DFT results

r²SCAN run on Sc2Cu2Al2InSn (Cmmm) finished: longest Sc bond length in the first coordination shell = 2.939 angstrom
rev-vdW-DF2 run on Sb₃Ga₃N₅As (P3m1), 2 GPa finished: mean atomic volume = 16.8 Å³/atom
r²SCAN run on RuNi₆Ag₃ (P3m1) finished: net spin moment = 0.32 μ_B/atom
LDA run on Y₃HfO (Pm3̄m) finished: E_f = -1.27 eV per atom
r²SCAN run on La3Pd2Ge4 (C2/m) finished: mean atomic volume = 23.3 Å³/atom
GGA-PBEsol run on Au2SiSe3 (Cmc21) (remark: doubtful) finished: ε_s = 9.4
MACE-MPA-0 (machine-learned potential) run on Ir₇In (Fm3̄m) (remark: without LO-TO splitting) finished: top zone-centre optical mode = 198 cm⁻¹
GGA-PBEsol run on SnHgS2 (P3m1), at 2 GPa finished: mean atomic volume = 27.6 Å³/atom
SevenNet-l3i5 (machine-learned potential) run on InAl₅As₃P₃ (P3m1), uniaxially strained by -1.5% along [112̄0] finished: strain energy per atom = 1.458 meV per atom, longitudinal stress in uniaxial tension (+) or compression (−) = -1.360 GPa
HSE run on Ge₂TeS₃ (C2), uniaxially strained by +0.5% along [010] finished: longest Ge bond length in the first coordination shell = 2.240 angstrom
GGA-PBEsol run on Hg₃SeTe₂ (I4̄m2), 6 GPa finished: relative change in volume ΔV/V_0 = -9.744 %
HSE run on RbKHfCl6 (I-4) (remark: doubtful) finished: average electron effective mass = 2.29 m₀
MACE-MPA-0 (machine-learned potential) run on Ti₂Mn₃Au (P6₃/mmc) finished: C44 = 51.91 GPa, ν_VRH = 0.353, polycrystalline longitudinal sound velocity = 4.885 km/s, speed of sound (shear waves, polycrystal) = 2.327 km/s, θ_D from elastic constants = 321.9 K
EAM (force field) run on Co₂Ni₇ (P3̄1m) finished: C44 = 69.86 GPa, ν_VRH = 0.305, polycrystalline longitudinal sound velocity = 5.673 km/s, speed of sound (shear waves, polycrystal) = 3.004 km/s, θ_D from elastic constants = 450.1 K
GGA-PBEsol run on Pd₃In₂Sn₃ (R3̄m), 10 GPa finished: near-Fermi-level density of states (DOS, window half-width ≈ 0.2 eV) = 0.365 states/eV per atom
GGA-PBEsol run on In₄NSb₃ (I222), 2 GPa (remark: doubtful: the k-mesh, or the interpolation on it, may be too coarse) finished: near-Fermi-level density of states (DOS, window half-width ≈ 0.2 eV) = 0.475 states/eV per atom